crystal, case, method, remark, net Ni growth per cycle (200 °C) [atoms/nm²], net Ni growth per cycle (300 °C) [atoms/nm²], net Ni growth per cycle (400 °C) [atoms/nm²]
"Ni(111) surface under thermal ALD of Ni with Ni(CH2CHCH2)2, HI and H2 supplied in turn", "doses: 10 Pa for 2 s then 100 Pa for 10 s then 100 Pa for 10 s, with 5 s purges", a mean-field microkinetic model on RPBE//rev-vdW-DF2 (worse than guessing on published processes), "this model missed its lab check; the model has no sink for the precursor's carbon, so any that stays limits growth; etching; that may be false, as this functional puts deposition too far uphill; etching may be this functional's error", -2.1, -350, -2100